Calculated properties

- hydroxylated α-Al2O3(1-102), with 4.1 terminal OH and 4.1 bridging OH per nm², after replacing 8.2 OH per nm² by Br, removal of one surface atom as AlBr3(g), 1.22 nm² cell: rev-vdW-DF2//r2SCAN+rVV10 (remark: not checked against measurements; a rebuilt layer, which a real surface needn't reach; an upper bound; the starting surface has a lower form) minimum removal energy over the sites sampled, any ligands coming from the surface 2.92 eV
- the gas-phase protolysis RhCp(CO)2 + CH3CH2OH → Rh(CH3CH2O)(CO)2 + CpH: PBE0-D3(BJ)//ωB97X-D3(BJ) (remark: the same calculation in ωB97M-V missed its lab check on transition metals' reaction enthalpies) Δ_rH(298 K) 149.1 kJ mol⁻¹
- amorphous In-Ga-Zn-O (In:Ga:Zn = 2:1:2), In atom (bonded to 6 O; 3.92 Å from the defect) at an O vacancy (charge 0; the missing O was bonded to 2 In and 2 Ga; nearest metals In at 1.9 Å, Ga at 2.1 Å, Ga at 2.2 Å, In at 2.4 Å and Zn at 2.9 Å): LAK on r2SCAN geometries (remark: such values missed their lab check, which had only other elements; a learned potential made the glass; it may ionize in a larger cell) QCC C_Q for In-115 108 MHz
- Al adatom on Nb(100): PBEsol (remark: the same calculation in r2SCAN+rVV10 missed its lab check on barriers) minimum activation energy for surface diffusion by hopping 1.149 eV, energy barrier for the exchange mechanism with a surface atom 1.292 eV
- InGaZnO4 (space group P2/m), Hf on In's site next to interstitial F, with its cations ordered, on the In site with 6 O neighbours at a mean 2.19 Å, net spin 0 μB at charge +2 and 1 μB at charge +1: DD-r2SCAN (remark: the same atoms are lower as another defect; a lower electronic state was found; such values missed their lab check) relaxation energy in charge state +2, from the equilibrium geometry of charge state +1 2.03 eV, Huang-Rhys parameter for charge state +2, from the relaxed geometry of charge state +1 42, effective vibrational energy ħΩ of the charge +2 state along the +2/+1 configuration coordinate 46 meV, effective vibrational energy ħΩ of the charge +1 state along the +2/+1 configuration coordinate 34 meV
- antipolar orthorhombic (Pbca) Hf0.5Zr0.5O2 doped with 6.25 cat.% Ca, charge-compensated by oxygen vacancies on 3.12% of the O sites, clamped to the polar phase's (111) plane at +2% biaxial strain, in its own lowest orientation, one quasi-random Hf15Zr15Ca2O62 cell: r2SCAN+rVV10 (remark: not checked against measurements) theoretical E_g (counting any defect levels) 4.11 eV
- amorphous In-Ga mixed oxide with a molar In-to-Ga ratio of 1:2, Ga atom (neighbours O at 1.86, 1.89 and 1.92 Å; nearest metal Ga at 3.03 Å; 1.66 Å from the defect) with the most spin in its sphere at an O vacancy with one H 3.7 Å away (charge 0; as H on metal; the missing O was bonded to 3 Ga; the metals nearest to the vacant site are Ga at 1.7 Å, In at 2.2 Å, In at 2.3 Å, In at 3.0 Å and Ga at 3.4 Å): HSE06 on r2SCAN geometries (remark: not checked against measurements; a learned potential made the glass; this method's Ga and In couplings were 30 to 70% too small in two measured radicals; the isotropic part lacks core polarization; this form is never the stable one in HSE06) isotropic hyperfine parameter for ⁶⁹Ga 1982 MHz, smallest-magnitude principal value of the ⁶⁹Ga hyperfine tensor 1917 MHz, intermediate-magnitude principal component of the gallium-69 hyperfine interaction 1920 MHz, principal ⁶⁹Ga hyperfine coupling constant of largest magnitude 2111 MHz
- gas-phase abstraction TiCpCl3 + GeH3 → TiCpCl2 + GeH3Cl: transition-state theory with Eckart tunneling on r2SCAN-D4//ωB97X-D3(BJ) (remark: not checked against measurements) log10 k at 100 °C (high-pressure limit, k in cm³ molecule⁻¹ s⁻¹) -13.4, log10 k at 200 °C (high-pressure limit, k in cm³ molecule⁻¹ s⁻¹) -13.6, log10 k at 300 °C (high-pressure limit, k in cm³ molecule⁻¹ s⁻¹) -13.7, log10 k at 400 °C (high-pressure limit, k in cm³ molecule⁻¹ s⁻¹) -13.7
- baddeleyite-type HfO2, Y_Hf–H_i pair, charge -1, spin 1/2, about C1 symmetry: r2SCAN on HSE06 geometries (remark: this charge is never the stable one) spin population summed over all H atoms 0.01 electrons, spin population summed over all Hf atoms 0.64 electrons, spin population summed over all O atoms 0.35 electrons, spin population summed over all Y atoms 0.00 electrons
- gaseous Mo(O2CH), name: (formato)molybdenum: binary-encounter-Bethe (BEB) theory on G0W0 levels//ωB97X-D3(BJ) (remark: not checked against measurements) peak total electron-impact ionisation cross-section 11.8 Å², electron energy at the peak of the ionisation cross section 78 eV
- EtOH adsorbed on GaN(10-10), with one OH on each top Ga and one H on each top N, coverage 1.01 per nm², intact: rev-vdW-DF2//r2SCAN+rVV10 (remark: not checked against measurements) electronic adsorption energy ΔE_ads, exothermic negative -0.73 eV
- the reaction Pt(MeCp)(CH3)3* → Pt(MeCp)(CH3)2* + CH3* on Pt(111): r2SCAN+rVV10//rev-vdW-DF2 (remark: the same calculation in rev-vdW-DF2 missed its lab check; only an estimate, as no saddle converged) activation energy from the adsorbed reactant 0.66 eV, saddle-point energy with respect to the gaseous reactant -1.21 eV
- gaseous GaMe2(GeH3), name: (germyl)dimethylgallium: binary-encounter-Bethe (BEB) theory on Hartree-Fock orbitals with an ωB97M-V threshold (remark: this method missed its lab check) peak total electron-impact ionisation cross-section 13.8 Å²
- bixbyite In2O3 (space group Ia-3), N on O's site next to Ti on In's site, charge +3, spin 1/2, on the In site with 6 O at a mean 2.19 Å, about C1 symmetry, nucleus: N with 1 O at 1.34 Å, 1 Ti at 1.97 Å and 1 In at 2.52 Å, part of the defect and with the most spin: PBEsol on HSE06 geometries isotropic part of the nitrogen-14 hyperfine tensor 13.9 MHz, ¹⁴N anisotropic hyperfine constant b (A∥ = a + 2b) 27.8 MHz, e²Qq/h (¹⁴N) -5.11 MHz, atomic spin population (Voronoi partitioning) 0.568 electrons
- B1 NZr, Nb_Zr center: r2SCAN (remark: not checked against measurements) principal value of the isotropic elastic dipole tensor, P (positive = expansive) -4.3 eV
- cubic BN, H_i center, net spin 1 μB at charge 0 and 0 μB at charge -1, in a metastable form at charge 0: DD-r2SCAN + one-dimensional multiphonon theory with HSE06 coupling (remark: from an extrapolated curve; other routes probably dominate; such values missed their lab check badly, and real capture can be far faster) σ_p(T = 300 K) for direct multiphonon capture of a hole at a defect of charge -1 1.1e-19 cm²